Simulation summary

1. rock-salt BaTe in Fm-3m: WC calculated VBM–CBM gap 1.5 eV
2. monoclinic TlCaSbI4Br2 in C2: HSE06 calculated VBM–CBM gap 2.9 eV
3. hexagonal Zn3YP3 in P6_3/mmc: MN12-SX calculated VBM–CBM gap 1.0 eV
4. Sc2SiGeO7 in Cm, -1.5% biaxial strain in the (001) plane: HSE06 calculated VBM–CBM gap 6.5 eV
5. orthorhombic PtTa in Pmma, uniaxial strain ∥ [001]: +2%, transverse dimensions constant: HSE06 calculated VBM–CBM gap 0.0 eV; vs measured: unstrained PtTa (phase not stated): band gap 0 eV (a metal, no gap)
6. tetragonal Ga4GeAs2Se in I-42m, lattice parameters set to Ga4GeSb2Se values: HSE06 calculated VBM–CBM gap 0.3 eV
7. monoclinic V2ZnTe4 in C2/m: HSE06 calculated VBM–CBM gap 0.0 eV
8. rhombohedral ThLiNSe in R-3m: HSE06 calculated VBM–CBM gap 2.7 eV